## VCo2B4 (space group P42/mmc)
r2SCAN results
mass per unit volume: 6.56 g/cm^3
ΔE vs. competing phases: -5 meV per atom
atomization energy per atom: 6.07 eV atom⁻¹
density of states at the Fermi level: 0.32 per eV per atom

## Rb2Pd3Se4 (space group Fmmm)
PBE results
mass per unit volume: 5.18 g/cm^3
ΔE vs. competing phases: -68 meV per atom
atomization energy per atom: 3.30 eV atom⁻¹

## orthorhombic barium metasilicate
r2SCAN+rVV10 results
mass per unit volume: 4.49 g/cm^3
ΔE vs. competing phases: 7 meV per atom
atomization energy per atom: 6.39 eV atom⁻¹
experiment: density 4.4 g/cm³

## Li9(CN2)4(N3) (space group I-4, tetragonal)
r2SCAN results
mass per unit volume: 1.48 g/cm^3
ΔE vs. competing phases: 39 meV per atom
atomization energy per atom: 4.69 eV atom⁻¹

## stannous selenide (SnSe) (space group Pmmn, orthorhombic)
r2SCAN results
mass per unit volume: 5.92 g/cm^3
ΔE vs. competing phases: 45 meV per atom
atomization energy per atom: 3.30 eV atom⁻¹
density of states at the Fermi level: 0.01 per eV per atom
experiment: SnSe (Pnma): density 6.17 g/cm³ (273 K), cohesive energy 619 kJ/mol (heats of formation)

## KBaCuMn2S4 (space group Cmme, orthorhombic)
r2SCAN results
mass per unit volume: 3.95 g/cm^3
ΔE vs. competing phases: 59 meV per atom
atomization energy per atom: 4.11 eV atom⁻¹

## NbSn13 (space group P4/m)
PBEsol results
mass per unit volume: 7.20 g/cm^3
density of states at the Fermi level: 0.54 per eV per atom

## NaGdTe2 (space group R-3m, rhombohedral)
r2SCAN results
mass per unit volume: 5.59 g/cm^3
ΔE vs. competing phases: -102 meV per atom
atomization energy per atom: 3.97 eV atom⁻¹